Simulation summary

DFT (PBEsol) run on Al2NP in R-3m, #166 finished: bulk modulus = 150 GPa
PET-OMAD-S+D3(BJ) (machine-learned potential) run on Zr3Hf2S10 in C2/m, #12 finished: bulk modulus = 49 GPa
PET-OMAD-S (machine-learned potential) run on SnPbSTe in R3m, #160 finished: bulk modulus = 46 GPa
PET-OMat-S (machine-learned potential) run on WMoPb2O8 in I-4, #82 finished: bulk modulus = 66 GPa
PET-OMAD-S (machine-learned potential) run on Rh4SbAs in R-3m, #166 finished: bulk modulus = 187 GPa
DFT (PBE) run on PbMgSeTe in R3m, #160 finished: bulk modulus = 45 GPa
SevenNet-0 (machine-learned potential) run on TiNb3Li4 in Im-3m finished: bulk modulus = 79 GPa
DFT-LDA run on SnGeO4 in Cmmm, #65 finished: bulk modulus = 218 GPa
rev-vdW-DF2 run on NbScSe4 in P2/m, #10 finished: bulk modulus = 37 GPa
DFT (PBEsol) run on MoFeAl in I4mm finished: bulk modulus = 217 GPa
PET-OMat-S (machine-learned potential) run on Nb4V2C3N3 in C2/m finished: bulk modulus = 269 GPa
MACE-MPA-0 (machine-learned potential) run on NbTi2N3 in P-3m1, #164 finished: bulk modulus = 271 GPa